DFT results

Within HSE06 on r2SCAN geometries, an O atom (bonded to 2 Ga and 1 Zn; 3.86 Å from the defect) at an O vacancy holding one H (charge +1; as H on metal; the missing O was bonded to 1 In, 1 Ga and 1 Zn; nearest metals Zn at 1.9 Å, In at 2.2 Å, Zn at 2.7 Å, Ga at 2.9 Å and In at 3.2 Å) in low-density amorphous InGaZnO4 (5.24 g/cm³) (remark: such values missed their lab check; a learned potential made the glass) is found to have a ¹⁷O quadrupole coupling constant (C_Q) of 5.08 MHz.